Calculated properties

rock salt carborundum
functional: PET-OMAD-S (machine-learned potential)
structural energy difference relative to the R3m form: 657.4 meV/atom

VWS3Se in P3m1
functional: rev-vdW-DF2
volume per atom: 18.1 Å3/atom

GaPSe4 in I-4, -3.6% biaxial strain in the (001) plane, other dimensions held
functional: GLLB-SC
effective mass of electrons: 0.64 m_0

WC-type niobium(III) nitride, +2% strain applied along the [1-100] axis
functional: GGA-PBE
lowest zone-center optical phonon frequency (negative if imaginary): 499.7 cm-1